crystal; system; functional; remark; ω_max(Γ) [cm⁻¹]
SnPbO2; 2D form, +2% biaxial strain in its plane; DFT (PBE); without LO-TO splitting; 459